Computed values

Q: What does r²SCAN on r²SCAN+rVV10 geometries give for the reaction Si-C + HBr → Si-Br + H-C of one molecule with one Si-C bond in SiCO glass without hydrogen (carbon content 9 at.%, represented by Si₄₂C₁₀O₆₄) (at one bond of length 1.88 Å chosen for a low saddle-point energy, nearest neighbours 2 O and 2 C for the attacked Si and 4 Si for the leaving C (at 87°, 109° and 139° relative to the bond)) (remark: not checked against measurements; the glass is a bond-switching model)?
A: The energy of the pre-reaction complex relative to the gas-phase molecule and the bare glass is -0.17 eV.

Task: estimate the optB88-vdW//rev-vdW-DF2 result for the reaction SiN(CH3)2* + H* → HN(CH3)2* + Si* on Si-terminated ZrSi2(021) (axes c < a < b) (remark: not checked against measurements).
Answer: energy change of the surface reaction, each species adsorbed on its own 0.52 eV